{"formula": "Fe4AlGeO8", "sg": "P21", "xc": "DFT-r2SCAN", "formation enthalpy [eV atom⁻¹]": -1.86}
{"formula": "MnCr2VTe6", "sg": "R-3", "xc": "SCAN", "formation enthalpy [eV atom⁻¹]": -0.43}
{"formula": "U4Co3Ni", "sg": "R3", "xc": "DFT-r2SCAN", "formation enthalpy [eV atom⁻¹]": -0.14}
{"formula": "BaTi4Cu2", "sg": "P4_2/mnm", "xc": "DFT-r2SCAN", "formation enthalpy [eV atom⁻¹]": 0.19}
{"formula": "Sc7Si3", "sg": "P4/mmm", "xc": "DFT-r2SCAN", "formation enthalpy [eV atom⁻¹]": -0.45}
{"formula": "CuAlMo2N4", "sg": "R-3m", "xc": "DFT-r2SCAN", "formation enthalpy [eV atom⁻¹]": -0.67}
{"formula": "Sr2ScO3Cl", "sg": "C2/m", "xc": "r²SCAN+rVV10", "formation enthalpy [eV atom⁻¹]": -3.33}
{"formula": "Ni5SnO4(BO3)2", "sg": "Pnma", "xc": "r²SCAN+U", "formation enthalpy [eV atom⁻¹]": -1.79}
{"formula": "Sr2CuNiCoFeN4", "sg": "Pccm", "xc": "DFT-r2SCAN", "formation enthalpy [eV atom⁻¹]": -0.32}
{"formula": "Bi2ZnZrO6", "sg": "R3", "xc": "r²SCAN+rVV10", "formation enthalpy [eV atom⁻¹]": -2.08}
{"formula": "Ba2PtSiO6", "sg": "C2/c", "xc": "DFT-r2SCAN", "formation enthalpy [eV atom⁻¹]": -2.46}
{"formula": "BaZr2F10", "sg": "C2/c", "xc": "DFT-r2SCAN", "formation enthalpy [eV atom⁻¹]": -4.11}